Computed values

Si: silicon with 1 O and 2 H added, and 1 Si removed, structure 83e84c
functional: PBEsol
energy relative to the initial configuration: 0.50 eV